Calculated properties

Crystal; Space group; Case; Theory; Electronic density of states near the Fermi level (within about 0.4 eV) [states/eV per atom]
Cs2TaF2Br4; C2/m; neutral F vacancy, 36-atom cell; DFT-HSE06; 0.297
TaAu2Cu; P4/mmm; neutral Au-on-Ta antisite, 32-atom cell; DFT-PBEsol; 0.542
ScAuIn5; P4/mmm; Al_In (11-fold site), 1-in-20 replacement; DFT-PBEsol; 0.446
TiNi4P2; P4_2/mnm; -; DFT-HSE06; 0.537
ZrNiCu4; F-43m; -; DFT (LDA); 0.501
MgY3Sc3Se8; R-3m; C_i^{0}, periodic cell with 30 atoms; DFT-HSE06; 0.243
LaCu2GeSi; I4mm; Cu_La^{0}, periodic cell with 25 atoms; DFT-PBEsol; 0.332
PtCuTe4; P2/m; Ag_Cu, 1-in-8 replacement; DFT-PBEsol; 0.519